Calculated properties

- InAl3As4 (P-43m), +0.75% uniaxial strain along [001]: PBE lowest optical phonon at the zone centre (negative if imaginary) 68.59 cm⁻¹
- cubic CsKMnF₆ (F4̄3m): PBE0 calculated band gap 6.24 eV
- Hf3ZrO8 (Pmm2), +2.4% biaxial strain in the (100) plane, other dimensions held: PBE (remark: doubtful) hole mass (harmonic mean over directions) 1.361 m_e
- tetragonal lead titanate (P4mm): PBEsol (remark: doubtful) Poisson's ratio (Hill average) 0.258, longitudinal speed of sound in a polycrystal 4.235 km/s; vs lab value: Poisson's ratio 0.2 (perovskite, ceramic, approximate)
- orthorhombic Sr₂HfTiO₆ (Pmm2), +1.5% biaxial strain in the (010) plane: PBE mean electron mass 1.75 m_e
- tetragonal Hf₂PtCu (P4/mmm): r2SCAN+SOC mean Fermi velocity 3.685 10⁵ m/s
- orthorhombic CaPtCdSn (Amm2), -3% biaxial strain in the (010) plane: PBEsol energy relative to the unstrained cell 16.80 meV/atom, mean in-plane stress, positive in tension -4.178 GPa
- hexagonal K₂Hg₂PSb (P6̄m2): PBEsol (remark: without LO-TO splitting) top optical phonon 180 cm-1
- elpasolite CLLB (Fm3̄m): PBE0@PBE calculated smallest direct gap 6.354 eV
- orthorhombic TaMoIr₃Co₃ (Amm2), +1.5% biaxial strain in the (010) plane: MACE-MPA-0 (machine-learned potential) energy relative to the unstrained cell 9.559 meV/atom, mean in-plane stress, positive in tension 7.384 GPa
- orthorhombic ScPb₂TaO₆ (Amm2): HSE06 calculated smallest direct gap 3.963 eV
- trigonal Cu₂InGaO₄ (P3̄m1): PBE elastic constant C33 368.3 GPa, elastic constant C44 23.12 GPa, Poisson's ratio (Hill average) 0.355, longitudinal speed of sound in a polycrystal 5.535 km/s, transverse speed of sound in a polycrystal 2.621 km/s, elastic Debye temperature 374.8 K